DFT results

[rVV10] trigonal Hf3S3SeTe2 (P31m, #157), applied [11-20]–[0001] shear of +3.38%: lowest optical-branch frequency at the BZ center (negative for an imaginary mode) = 57.05 cm-1
[Stillinger-Weber (force field)] monoclinic Cd4S3Se (Cm, #8): lowest optical-branch frequency at the BZ center (negative for an imaginary mode) = 88.15 cm-1
[PBEsol] orthorhombic intermetallic V5W3 (Cmmm, #65): lowest optical-branch frequency at the BZ center (negative for an imaginary mode) = 139.4 cm-1, electron-phonon coupling constant λ = 0.596, mean free path of electrons at 300 K = 4.927 nm
[PET-OMAD-S (machine-learned potential)] trigonal Ga2Al2P3Sb (P3m1, #156): lowest optical-branch frequency at the BZ center (negative for an imaginary mode) = 42.85 cm-1
[HSE06] Pb2SnF8 (C2/m): lowest optical-branch frequency at the BZ center (negative for an imaginary mode) = 57.20 cm-1
[PET-MAD-S 1.6+D3(BJ) (machine-learned potential)] KLiSnS2 (C2/m), at 4 GPa: lowest optical-branch frequency at the BZ center (negative for an imaginary mode) = 34.47 cm-1
[LDA] ZrCu2Ge2 (I4/mmm): lowest optical-branch frequency at the BZ center (negative for an imaginary mode) = 84.19 cm-1
[rVV10] triclinic Y2AlInBr8 (yttrium aluminum indium bromide) (P-1, #2), with the lattice vectors of Y2AlInI8: lowest optical-branch frequency at the BZ center (negative for an imaginary mode) = -44.75 cm-1
[PBEsol] orthorhombic CdMg3Te4 (cadmium magnesium telluride) (Pmm2, #25): lowest optical-branch frequency at the BZ center (negative for an imaginary mode) = 37.48 cm-1, direction-averaged optical dielectric constant = 6.225, static refractive index n(0) averaged over directions = 2.495
[B3LYP] CdTiSeO6 (P312): lowest optical-branch frequency at the BZ center (negative for an imaginary mode) = 86.66 cm-1
[SevenNet-l3i5 (machine-learned potential)] rhombohedral RbNbO3 (rubidium niobate) (R3m, #160), with the lattice vectors of KNbO3: lowest optical-branch frequency at the BZ center (negative for an imaginary mode) = 156.7 cm-1
[HSE06] Pb6CdS7 (I4/mmm): lowest optical-branch frequency at the BZ center (negative for an imaginary mode) = -73.61 cm-1
[HSE06+D3(BJ)] orthorhombic LuGaTe3 (lutetium gallium telluride) (Cmc21, #36): lowest optical-branch frequency at the BZ center (negative for an imaginary mode) = 28.58 cm-1
[PET-OMAD-S (machine-learned potential)] cubic TiIrP (titanium iridium phosphide) (F-43m, #216): lowest optical-branch frequency at the BZ center (negative for an imaginary mode) = 237.9 cm-1, average lattice thermal conductivity at 300 K = 20.02 W m⁻¹ K⁻¹, mean κ_lat of the monoisotopic crystal at T = 300 K = 20.53 W m⁻¹ K⁻¹
[HSE06] orthorhombic intermetallic Hf2PtPd (Amm2, #38): lowest optical-branch frequency at the BZ center (negative for an imaginary mode) = 89.90 cm-1
[rVV10] 1T-hafnium diselenide: lowest optical-branch frequency at the BZ center (negative for an imaginary mode) = 84.67 cm-1, average lattice thermal conductivity at 300 K = 5.906 W m⁻¹ K⁻¹, phonon thermal conductivity perpendicular to the c-axis at 300 K = 7.990 W m⁻¹ K⁻¹, mean κ_lat of the monoisotopic crystal at T = 300 K = 5.949 W m⁻¹ K⁻¹
[PBEsol] CuAl2-type Ta2Ni, -1.5% (001) biaxial strain: lowest optical-branch frequency at the BZ center (negative for an imaginary mode) = 76.78 cm-1
[rVV10] gamma-indium monoselenide (R3m, #160), -1% [1-100] uniaxial strain: lowest optical-branch frequency at the BZ center (negative for an imaginary mode) = 37.41 cm-1
[LDA] cubic CdHe2SnF6 (Fm-3m, #225): lowest optical-branch frequency at the BZ center (negative for an imaginary mode) = -57.35 cm-1
[MACE-MPA-0 (machine-learned potential)] tetragonal Ba2SrInO (barium strontium indium oxide) (P4/mmm, #123): lowest optical-branch frequency at the BZ center (negative for an imaginary mode) = 46.72 cm-1
[r2SCAN] WRu3Al2 (P4/mmm), +1% biaxial strain in the (100) plane: lowest optical-branch frequency at the BZ center (negative for an imaginary mode) = 106.3 cm-1
[SevenNet-0 (machine-learned potential)] rhombohedral RbNa2P (rubidium sodium phosphide) (R-3m, #166) (remark: doubtful: it relaxed to a cell whose proportions differ from the given one's by over 8%): lowest optical-branch frequency at the BZ center (negative for an imaginary mode) = 50.39 cm-1
[WC] Be3HgTe4 (P-43m): lowest optical-branch frequency at the BZ center (negative for an imaginary mode) = 50.27 cm-1
[SevenNet-0 (machine-learned potential)] rhombohedral PdRuF6 (palladium ruthenium fluoride) (R-3, #148), -1% (0001) biaxial strain: lowest optical-branch frequency at the BZ center (negative for an imaginary mode) = 109.8 cm-1
[r2SCAN+rVV10] trigonal NiRe2O8 (nickel perrhenate) (P-3m1, #164), +3% (0001) biaxial strain: lowest optical-branch frequency at the BZ center (negative for an imaginary mode) = 10.71 cm-1
[PET-OMAD-S (machine-learned potential)] monoclinic HfSiGe2O8 (C2/m, #12): lowest optical-branch frequency at the BZ center (negative for an imaginary mode) = 47.91 cm-1
[HSE06] orthorhombic intermetallic Ba3Y (Cmmm, #65): lowest optical-branch frequency at the BZ center (negative for an imaginary mode) = 20.85 cm-1
[HSE06] rhombohedral YInS2 (yttrium indium sulfide) (R-3m, #166), with the lattice vectors of ScInS2: lowest optical-branch frequency at the BZ center (negative for an imaginary mode) = 57.83 cm-1
[r2SCAN] LaTi2NiPd (I4mm): lowest optical-branch frequency at the BZ center (negative for an imaginary mode) = 107.2 cm-1
[r2SCAN] monoclinic Li2Ga2Se3Te (C2, #5): lowest optical-branch frequency at the BZ center (negative for an imaginary mode) = 67.51 cm-1
[r2SCAN] tetragonal AgCuMgSnTe4 (I-4, #82), +1% [001] uniaxial strain: lowest optical-branch frequency at the BZ center (negative for an imaginary mode) = 38.27 cm-1
[PBEsol] K2LuGaO4 (P2/m), on the lattice of K2LuInO4: lowest optical-branch frequency at the BZ center (negative for an imaginary mode) = -63.44 cm-1, direction-averaged optical dielectric constant = 4.009, static refractive index n(0) averaged over directions = 2.002